DFT results

transition-state theory on ωB97M-V//r2SCAN+rVV10 run on Ge(100)-(2×1), with one SH and one H on each dimer, and every SH on the same side of the row, etch step (*Ge)2(*GeH)Ge(SH) + H2O(g) → (*Ge)2Ge(OH)(SH) + *GeH2 (H2O breaking the Ge-Ge dimer bond), at a site where one Ge atom starts bonded to S at 2.26, Ge at 2.45, Ge at 2.46, Ge at 2.50 Å, 1.28 nm² cell (remark: r2SCAN+rVV10 missed its lab check on barriers) finished: log10(rate/s⁻¹) per free site, from the gas at 1 Torr and 25 °C = -15.8, log10(rate/s⁻¹) per free site, from the gas at 1 Torr and 250 °C = -8.2, log10(rate/s⁻¹) per free site, from the gas at 1 Torr and 600 °C = -4.1, common logarithm of the elementary-step rate constant in s⁻¹ at 25 °C, referenced to the adsorbed state = -11.0, common logarithm of the elementary-step rate constant in s⁻¹ at 250 °C, referenced to the adsorbed state = -1.3, common logarithm of the elementary-step rate constant in s⁻¹ at 600 °C, referenced to the adsorbed state = 3.8